Simulation summary

We ran PBE on ScInN2 (R-3m) (+1% biaxial strain in the (0001) plane) and found that its lowest optical phonon frequency at Γ (imaginary shown as negative) is 121.0 1/cm and its average high-frequency dielectric constant is 9.387.

When tetragonal GaAlBi2 (#115) is calculated with r2SCAN, the lowest optical phonon frequency at Γ (imaginary shown as negative) is 40.26 1/cm.

When orthorhombic CoCu3 (#65) is calculated with SevenNet-0 (machine-learned potential), the lowest optical phonon frequency at Γ (imaginary shown as negative) is -64.70 1/cm.

When SnGe7Te8 (Cm) is calculated with rVV10, the lowest optical phonon frequency at Γ (imaginary shown as negative) is 25.67 1/cm.

We ran SevenNet-l3i5 (machine-learned potential) on SrCaRu2O6 (P4/mmm) and found that its lowest optical phonon frequency at Γ (imaginary shown as negative) is -208.8 1/cm.

When tetragonal Th2BiN2 (#139) (1 GPa) is calculated with PET-OMat-S (machine-learned potential), the lowest optical phonon frequency at Γ (imaginary shown as negative) is 54.08 1/cm.

We ran CHGNet 0.3.0 (machine-learned potential) on cubic perovskite silver tantalate ((001) biaxial strain, ε = -3%) and found that its lowest optical phonon frequency at Γ (imaginary shown as negative) is -223.8 1/cm.

When W3S5Se (Cm) (+3% biaxial strain in the (001) plane) is calculated with PBE+D3(BJ), the lowest optical phonon frequency at Γ (imaginary shown as negative) is 122.3 1/cm.